Simulation summary

- bilayer of α-In2Se3-type In2S3 (fourfold side up) on α-In2Se3-type In2S3 (fourfold side down) midway between AbBcA BaCcB and AbBcA CbAaC stacking, planes listed from the bottom, A/B/C for anions, doped via symmetric top and back gates, Fermi-Dirac smearing of 300 K, atomic coordinates frozen: rev-vdW-DF2 (remark: not checked against measurements) electronic free energy relative to AbBcA BaCcB stacking with 3×10¹³ electrons per cm² 22.01 meV per unit cell